DFT results

compound  symmetry  system  theory  work function φ [eV]
cubic Hf2IrMn  Fm-3m  (211) surface plane, NM calculation  r²SCAN  3.61
CeCoGa  C2/m  (001) surface, no spin  GGA-PBEsol  2.63
tetragonal OsSc2  I4/mcm  (211) surface plane  r²SCAN  3.59
TiB  Pnma  (211) surface  r²SCAN  3.80
orthorhombic NiScSi2Ti  Pmmn  (011) surface plane, NM calculation  r²SCAN  3.86
trigonal CoMnSb2  P-3m1  (10-10) surface plane  r²SCAN  4.72
cubic Ni4VZr  F-43m  (210) surface plane  r²SCAN  3.97
hexagonal Al3Lu2Os  P6_3/mmc  (10-11) surface plane  r²SCAN  3.73
tetragonal Ni5TaTe2  I4/mmm  (001) surface plane, NM calculation  r2SCAN+rVV10  4.15
orthorhombic AsCuSe  Pbcn  (001) surface plane  r²SCAN  5.15
rhombohedral Mo2Ru2Ti3  R-3m  (10-17) surface plane  r²SCAN  4.56
hexagonal AuCs2  P6_3/mmc  (10-13) surface plane  r2SCAN+rVV10  1.98
orthorhombic BaGaMg4  Pmma  (211) surface plane  r²SCAN  3.24
tetragonal AlFe2Os2SbTi2  P-4m2  (112) surface plane, NM calculation  r²SCAN  4.45
orthorhombic Ag2SbTb5  Fmmm  (351) surface plane  r2SCAN+rVV10  3.26
orthorhombic AlMoTi2  Pmma  (001) surface plane  r²SCAN  4.44
tetragonal MoW4  I4/mmm  (110) surface plane  r²SCAN  4.81
trigonal AuHfNTa  P-3m1  (0001) surface plane  r²SCAN  4.37
tetragonal BCoFe  P4/mbm  (201) surface plane  r²SCAN  4.43
orthorhombic Ga2GePt3Si3  Pmmn  (021) surface plane  r²SCAN  4.76
orthorhombic C3V2W  Immm  (130) surface plane  r²SCAN  4.28
orthorhombic OsRu2W  Cmcm  (010) surface plane  r²SCAN  4.80
tetragonal AsGaTa  I4/mmm  (112) surface plane  r²SCAN  4.48
tetragonal Ni2PrSb2  P4/nmm  (112) surface plane, NM calculation  r²SCAN  4.09
tetragonal Al2SiTa  I4/mmm  (112) surface plane  r²SCAN  4.39
orthorhombic Pt2Zn  Pnma  (012) surface plane  r²SCAN  5.05
monoclinic Ag9Mg5  Cm  (010) surface plane  r²SCAN  3.89
orthorhombic GeSiTi  Cmcm  (021) surface plane  r²SCAN  4.69
hexagonal Ge2S6Ta9  P-62m  (10-10) surface plane  r²SCAN  4.40
tetragonal Ir2RuZn9  I4/mmm  (118) surface plane  r²SCAN  4.65
rhombohedral BrMo3S3  R-3  (10-11) surface plane  r²SCAN  5.19
orthorhombic K2O10Ti5  Cmcm  (001) surface plane  r²SCAN  1.19